Calculated properties

When the reaction CoCp(CO)2 → Co(C5H5)(CO)* + CO* (CoCp(CO)2 = dicarbonyl(cyclopentadienyl)cobalt) at a full inhibitor layer of acetylacetone (enol) (bound by Hacac → C5H7O2* + ½ H2; 2.7 per nm²), less one molecule per cell, on bare (111) face of copper (1.48 nm² cell, gas at 10 Pa) is calculated with transition-state theory on optB88-vdW//r2SCAN+rVV10 (remark: not checked against measurements; an unconfirmed saddle; the inhibitors move aside, over an unknown barrier; with estimated vibrations), the kB T² d ln k/dT for the reaction from the adsorbed state at 250 °C is 0.32 eV, the log10(k/s⁻¹) from the adsorbed state at 250 °C is 10.0, the base-10 logarithm of the reverse rate coefficient in s⁻¹ at 250 °C is 9.7 and the log10 of the forward rate per site in s⁻¹ at 250 °C, ignoring the reverse reaction is 4.2.
We ran transition-state theory on r2SCAN+rVV10 on the reaction Ru(tmm)(CO)3 → C7H5O3Ru* + H* (by C-H scission; Ru(tmm)(CO)3 = tricarbonyl(trimethylenemethane)ruthenium) at a full inhibitor layer of butylphosphonic acid (bound by BuPO3H2 → PC4H10O3* + ½ H2; 5.7 per nm²), less one molecule per cell, on bare (0001) face of ruthenium (1.57 nm² cell, gas at 10 Pa) (remark: not checked against measurements; the reference layer relaxed to a lower form; the top may be a constrained point on the way into the layer; with estimated vibrations) and found that its log10(k/s⁻¹) from the adsorbed state at 250 °C is -5.4, its base-10 logarithm of the reverse rate coefficient in s⁻¹ at 250 °C is 6.0 and its log10 of the reaction probability per surface collision at 250 °C is -19.4.
We ran r2SCAN+rVV10 on the reaction C4H9S* + H2O → BuSH + OH* at a full inhibitor layer of butanethiol (bound by BuSH + OH* → C4H9S* + H2O; 5.7 per nm²) on wurtzite-type CoO(0001) surface with a bridging OH coverage of 5.7 nm⁻² (model of the native oxide of Co) (1.40 nm² cell) and found that its transition-state Bader charge of the reacting S atom is -0.40 e, its transition-state Bader charge of the reacting O atom is -1.22 e and its transition-state Bader charge of the reacting H atom is 0.34 e.
When the reaction N-H* + Ru(dmpd)2 → N-Ru(dmpd)* + Hdmpd (Ru(dmpd)2 = bis(2,4-dimethylpentadienyl)ruthenium) on a-Si3N4 with an areal density of 4.3 per nm² for NH2 and 4.3 per nm² for NH (1.16 nm² cell, gas at 10 Pa) is calculated with transition-state theory on r2SCAN+rVV10 (remark: this method missed its lab check on sticking probabilities; its edge-sharing tetrahedra may be unusually reactive; one patch of a glass that a learned potential made; the slab has a lower form), the log10 of the reaction probability per surface collision at 250 °C is -8.9.
We ran transition-state theory on ωB97M-V//r2SCAN+rVV10 on dicarbonyl(methylcyclopentadienyl)(nitrosyl)molybdenum adsorbed on a full inhibitor layer of bis(dimethylamino)dimethylsilane (bound by SiMe2(NMe2)2 + H* → SiC4H12N* + C2H7N; 2.1 per nm²), less one molecule per cell, on amorphous SiO2 with 4.1 OH per nm² (1.45 nm² cell, gas at 10 Pa) (remark: not checked against measurements; one patch of a glass that a learned potential made; the reference layer relaxed to a lower form; the slab has a lower form; with estimated vibrations) and found that its lg θeq for molecular adsorption at 250 °C, with no reactions considered is -6.3.
When the reaction HfCl4 → HfCl3* + Cl* at a full inhibitor layer of CF3C2H4SH (bound by CF3C2H4SH + OH* → C3H4SF3* + H2O; 3.3 per nm²) on non-crystalline HfO2 with 6.7 surface OH groups per square nanometer (1.19 nm² cell) is calculated with rev-vdW-DF2//r2SCAN+rVV10 (remark: not checked against measurements; one patch of a glass that a learned potential made), the ΔE_rxn (separated reactants → adsorbed products) is -0.37 eV.
When the reaction Ru(EtCp)2 → Ru(EtCp)* + EtCp* (Ru(EtCp)2 = bis(ethylcyclopentadienyl)ruthenium) at a full inhibitor layer of aniline (bound by aniline → C6H6N* + H*; 2.7 per nm²), less one molecule per cell, on bare amorphous Al2O3 (1.11 nm² cell) is calculated with rev-vdW-DF2//r2SCAN+rVV10 (remark: not checked against measurements; an unconfirmed saddle; crowded by its periodic images; one patch of a glass that a learned potential made), the energy barrier with respect to the adsorbed state is 4.13 eV.
When H2 adsorbed on a full inhibitor layer of benzotriazole (bound by benzotriazole → C6H4N3* + ½ H2; 5.0 per nm²) on pristine (100) surface of TiN (1.78 nm² cell) is calculated with r2SCAN+rVV10, the shortest H–Ti distance between the molecule and the surface (H in the molecule, Ti in the surface) is 2.09 Å and the total Bader charge of the adsorbed molecule is -0.01 e.
We ran transition-state theory on optB88-vdW//r2SCAN+rVV10 on H2 adsorbed on a full inhibitor layer of N,N-dimethylaniline (bound by PhNMe2 → C8H10N* + ½ H2; 2.0 per nm²) on bare (110) face of tungsten (1.48 nm² cell) (remark: r2SCAN+rVV10 missed its lab check on layers' densities and losses) and found that its 150 °C rate constant for desorption as the intact molecule, as log10(k/s⁻¹) is 12.8, its 250 °C rate constant for desorption as the intact molecule, as log10(k/s⁻¹) is 12.8, its 350 °C rate constant for desorption as the intact molecule, as log10(k/s⁻¹) is 12.8 and its 450 °C rate constant for desorption as the intact molecule, as log10(k/s⁻¹) is 12.7.
We ran rev-vdW-DF2//r2SCAN+rVV10 on the reaction O-[C3H9Si]* + HfCl4 → O-HfCl3* + [C3H9Si]Cl at a full inhibitor layer of (dimethylamino)trimethylsilane (bound by SiMe3(NMe2) + H* → SiC3H9* + C2H7N; 2.8 per nm²), less one molecule per cell, on ZnO(0001) (wurtzite, hydroxylated, bridging OH 5.6/nm²) (1.44 nm² cell) (remark: not checked against measurements; an unconfirmed saddle; the polar slab has an unscreened field) and found that its transition-state energy relative to the separated reactants is -0.84 eV and its energy barrier with respect to the adsorbed state is 2.32 eV.
When the reaction O-H* + RuCp2 → O-Ru(C5H5)* + CpH (RuCp2 = bis(cyclopentadienyl)ruthenium) on a-Si2N2O with NH2, OH and NH surface densities of 1.7, 3.4 and 3.4 nm⁻² (1.18 nm² cell, gas at 10 Pa) is calculated with transition-state theory on optB88-vdW//r2SCAN+rVV10 (remark: r2SCAN+rVV10 missed its lab check on sticking probabilities; its edge-sharing tetrahedra may be unusually reactive; one patch of a glass that a learned potential made; the slab has a lower form), the kB T² d ln k/dT for the reaction from the adsorbed state at 250 °C is 2.02 eV, the log10(k/s⁻¹) from the adsorbed state at 250 °C is -7.0, the base-10 logarithm of the reverse rate coefficient in s⁻¹ at 250 °C is 6.2 and the log10 of the forward rate per site in s⁻¹ at 250 °C, ignoring the reverse reaction is -11.9.
When the reaction Si-H* + Hf(NEtMe)4 → Si-Hf(NEtMe)3* + HNEtMe (Hf(NEtMe)4 = tetrakis(ethylmethylamido)hafnium) on Si(110), with one H on each top Si atom (1.25 nm² cell, gas at 10 Pa) is calculated with transition-state theory on ωB97M-V//r2SCAN+rVV10 (remark: r2SCAN+rVV10 missed its lab check on sticking probabilities; a higher saddle may lie on the way; crowded by its periodic images), the kB T² d ln k/dT for the reaction from the adsorbed state at 250 °C is 0.95 eV and the log10(k/s⁻¹) from the adsorbed state at 250 °C is 3.2.
When the reaction Hf(NMe2)4 → C8H23HfN4* + H* (by C-H scission, on the surface's metal atoms; Hf(NMe2)4 = tetrakis(dimethylamido)hafnium) on bare cubic TaN(100), distorted (1.54 nm² cell) is calculated with RPBE//r2SCAN+rVV10 (remark: not checked against measurements; a structure isn't fully relaxed; its electronic state is in doubt; the ideal slab's distortion is peculiar to this cell), the energy change from isolated reactants to adsorbed products, surface annealed is -0.30 eV.
We ran transition-state theory on rev-vdW-DF2//r2SCAN+rVV10 (no better than guessing on published processes) on the initial uptake of trihydrido(trimethylamine)aluminium with no inhibitor on bare TiN(100) compared with a-Si3N4 terminated by 4.3 NH2 and 4.3 NH groups per nm² (precursor at 10 Pa) (remark: this method missed its lab check on sticking probabilities; first steps on ideal surfaces, not a film's selectivity; one patch of a glass that a learned potential made; the limits are for a further step that takes 1 s or no time; the slab has a lower form; this approach missed its lab check on selectivity; uptake on TiN(100) may be too high) and found that its lower limit of the base-10 logarithm of the rate of uptake on TiN(100) relative to that on Si3N4 at 350 °C is -2.3 and its upper limit of the base-10 logarithm of the uptake rate on TiN(100) relative to Si3N4 at 350 °C is 0.1.
When dicobalt hexacarbonyl tert-butylacetylene adsorbed on bare (0001) face of cobalt (1.47 nm² cell) is calculated with r2SCAN+rVV10, the shortest C–Co distance between the molecule and the surface (C in the molecule, Co in the surface) is 1.94 Å, the shortest H–Co distance between the molecule and the surface (H in the molecule, Co in the surface) is 1.62 Å, the shortest Co–Co distance between the molecule and the surface is 2.41 Å, the largest C-Co bond stretch on adsorption is 18 % and the total Bader charge of the adsorbed molecule is -2.50 e.
We ran HSE06-D3(BJ)//r2SCAN+rVV10 on the reaction Co(C5H5)* + H2 → CoH* + CpH on Cu2O(100) with 5.6 bridging OH per nm² (a model of copper's native oxide), carrying the product of O-H* + CoCp2 → O-Co(C5H5)* + CpH (1.43 nm² cell) (remark: not checked against measurements; a bond of the adsorbed molecule is much longer than in the gas; a spin crossing wasn't calculated; the precursor's own reaction is doubtful) and found that its energy barrier with respect to the adsorbed state is 0.83 eV.
When the reaction Ru(tmm)(CO)3 → Ru(tmm)(CO)2* + CO (Ru(tmm)(CO)3 = tricarbonyl(trimethylenemethane)ruthenium) on Ge(100)-2×1:H, with a single H on every dimer atom (1.28 nm² cell) is calculated with ωB97M-V//r2SCAN+rVV10 (remark: not checked against measurements), the ΔE_rxn (separated reactants → adsorbed products) is 0.11 eV, the ΔE, separated reactants → separated products is 0.23 eV and the desorption energy E_des of the gas-phase product is 0.12 eV.
We ran RPBE//r2SCAN+rVV10 on the reaction CHO2* + H2 → HCOOH + H* at a full inhibitor layer of HCOOH (bound by HCOOH → CHO2* + ½ H2; 7.2 per nm²) on bare (110) face of molybdenum (1.54 nm² cell) (remark: r2SCAN+rVV10 missed its lab check on layers' densities and losses) and found that its ΔE_rxn (separated reactants → adsorbed products) is 0.58 eV, its ΔE, separated reactants → separated products is 0.61 eV and its desorption energy E_des of the gas-phase product is 0.02 eV.
When the reaction C4H9S* → C4H9* + S* at a full inhibitor layer of butanethiol (bound by BuSH → C4H9S* + ½ H2; 7.0 per nm²) on bare (111) face of rhodium (0.99 nm² cell) is calculated with optB88-vdW//r2SCAN+rVV10 (remark: r2SCAN+rVV10 missed its lab check on layers' densities and losses; a lower path may exist; its electronic state is in doubt; r2SCAN+rVV10's magnetism here may be an artefact), the activation energy Ea is 1.45 eV.
When MoCl5 adsorbed on Si0.5Ge0.5(100), with OH on each dimer's Si and H on its Ge, on alternate sides of the row (1.22 nm² cell) is calculated with rev-vdW-DF2//r2SCAN+rVV10 (remark: not checked against measurements; one random arrangement of the alloy), the E_ads of the molecule (negative = bound) is -1.45 eV.
We ran transition-state theory on r2SCAN+rVV10 on the reaction O-H* + HfCl4 → O-HfCl3* + HCl at a full inhibitor layer of aniline (bound by aniline + OH* → C6H6N* + H2O; 3.3 per nm²) on hydroxylated h-La2O3(0001) with 10.0 OH nm⁻² (1.20 nm² cell, gas at 10 Pa) (remark: not checked against measurements; from a constrained structure, not a true saddle; the slab has a lower form; the surface has many forms, and lower ones may exist; with estimated vibrations) and found that its log10 of the pre-exponential factor for the reaction from the adsorbed state in s⁻¹ at 250 °C is 15.0 and its log10(k/s⁻¹) from the adsorbed state at 250 °C is 2.2.
We ran transition-state theory on HSE06-D3(BJ)//r2SCAN+rVV10 on the reaction Ru(tmm)(CO)3 → Ru(tmm)(CO)2* + CO (Ru(tmm)(CO)3 = tricarbonyl(trimethylenemethane)ruthenium) at a full inhibitor layer of acetic acid (bound by AcOH + OH* → C2H3O2* + H2O; 4.1 per nm²) on amorphous MoO3 surface bearing 4.1 OH groups per square nanometer, a model of the native oxide on Mo metal (1.46 nm² cell, gas at 10 Pa) (remark: not checked against measurements; a structure isn't fully relaxed; from a constrained structure, not a true saddle; one patch of a glass that a learned potential made; the reference layer relaxed to a lower form; with estimated vibrations) and found that its log10 of the net rate per site in s⁻¹ at 150 °C, ignoring competing reactions is -13.7, its log10 of the net rate per site in s⁻¹ at 250 °C, ignoring competing reactions is -11.0 and its log10 of the net rate per site in s⁻¹ at 350 °C, ignoring competing reactions is -9.2.